Simulation summary

DFT (PBEsol) gives Co1 Si2 Y1 (#63) (geometry optimized at the r²SCAN level, axis convention c < a < b) a mean Fermi velocity of 5.40 ×10⁵ m/s. r2SCAN meta-GGA gives S-doped Ag Σ5 (210)[001] symmetric tilt grain boundary (fcc) (area per solute atom of 0.75 nm²) (remark: only its sign was checked against measurements) a Rice-Wang change in the work of separation per solute atom (negative if embrittling) (solute at its most stable site on either fracture surface) of -0.83 eV and a change in the work of separation per area (solute at its most stable site on either fracture surface) of -0.18 J/m². ωB97M-V/SMD//B3LYP-D4 with no outer waters predicts that the [In(C7H3NO4)(H2O)4]⁺ cation in water (pentagonal bipyramidal, singlet, ligand bound by 2 carboxyl O and 1 ring N; ligand, in any protonation state: dipicolinate) has an intrinsic atomic orbital charge on In of 1.61 e, an intrinsic atomic orbital charge on the dipicolinate ligand of -1.30 e, a mean intrinsic atomic orbital charge per water ligand of 0.17 e and an intrinsic atomic orbital charge on the most positive H of 0.443 e. PBEsol on rescaled r2SCAN geometries gives a free-standing 0.68 nm thick (110) film of MoSi2 (moly disilicide) (#139) (3 atomic planes, ordered array of 5.6 Cl adatoms per nm² on the upper surface) (remark: this method missed its lab check on elements' work functions) a work function (mean of the top and bottom faces) of 5.18 eV. r2SCAN meta-GGA predicts that an O atom (bonded to 3 In and 1 Zn; 3.27 Å from the defect) at interstitial H (charge +1; as a hydroxyl; nearest metals In at 2.6 Å, In at 2.7 Å, In at 2.7 Å, Zn at 2.7 Å and Zn at 3.6 Å) in a-InGaZnO4 at a low density of 5.24 g/cm³ (remark: not checked against measurements; a learned potential made the glass; without the cell's charged background, about 0.2 eV higher per unit of positive charge; with the core hole its sign may differ) has an initial-state O 1s binding-energy shift (relative to its element's mean in the defect-free film) of 0.42 eV and an initial-state O 1s binding-energy shift (relative to the same atom without the defect) of 0.35 eV. HSE06 ΔSCF on r2SCAN+rVV10 geometries predicts that a surface Mg atom (bonded to 5 O, and to W of the adsorbate; level with the adsorbate-free surface's top heavy atom) beside intact adsorbed W(CO)6 on bare (100) face of MgO (0.71 nm⁻² coverage) (remark: its lab check passed, but had no case like this) has a core-level Mg 2p3/2 binding-energy shift (relative to the substrate's own line) of 0.66 eV. ωB97M-V/SMD//B3LYP-D4 gives the aqueous cleavage of the Si-O bond of SiF3-OSO2OH (a cluster model of SiO2 in sulfuric acid) by HF with H3O⁺ (associative mechanism, 3 additional explicit waters, preformed etchant complex at 1 mol/L) (remark: this method missed its lab check) a Gibbs energy of the reactant complex relative to the separated reactants (25 °C) of -5.4 kJ/mol, a Gibbs energy of the first transition state relative to the separated reactants (Si-F forms and H transfer, 25 °C) of 11.0 kJ/mol, a Gibbs energy of the intermediate relative to the separated reactants (adduct, 25 °C) of -21.5 kJ/mol and a Gibbs energy of the product complex relative to the separated reactants (25 °C) of -35.3 kJ/mol. a collision-limit estimate on CCSD(T)//PBE0-D3(BJ) gives the gas-phase reaction AsI → As + I (remark: not checked against measurements) a log10 of an upper bound on the high-pressure rate constant in s⁻¹ (200 °C) of -6.3, a log10 of an upper bound on the high-pressure rate constant in s⁻¹ (300 °C) of -2.7 and a log10 of an upper bound on the high-pressure rate constant in s⁻¹ (400 °C) of -0.2. optB88-vdW//rev-vdW-DF2 predicts that the elementary step CH3NH2* + * → CH3* + NH2* on Si-terminated CoSi2(111) (remark: not checked against measurements) has a reaction energy (each species adsorbed separately) of -0.64 eV. BEEF-vdW on rev-vdW-DF2 geometries gives an ordered monolayer of the silanetriol C12H12O3Si (O-H* + R-Si(OH)3 → O-Si(OH)2R* + H2O, R = biphenyl-4-yl) on β-Si3N4(0001) surface bearing 6.0 OH and 6.0 NH per square nanometer (remark: this kind of calculation missed its lab check; the silanes aren't cross-linked) a packing density with the lowest energy per molecule (out of 2 and 4) of 2.00 molecules/nm². PBE0-D3(BJ) gives gaseous CrO3 a Cr-O distance (centre to ligand) of 1.563 Å, an intrinsic atomic orbital charge on the central Cr of 1.51 e and a Bader charge on the central Cr of 2.12 e. transition-state theory on rev-vdW-DF2//r2SCAN+rVV10 gives dicarbonyl(methylcyclopentadienyl)(nitrosyl)molybdenum adsorbed on a full inhibitor layer of aniline (bound by aniline + OH* → C6H6N* + H2O; 4.5 per nm²) on amorphous Al2O3 with 7.2 OH per nm² (1.11 nm² cell, gas at 10 Pa) (remark: not checked against measurements; one patch of a glass that a learned potential made; the slab has a lower form; with estimated vibrations) a log10 of the equilibrium fractional coverage by the intact molecule, ignoring reactions (250 °C) of -9.8.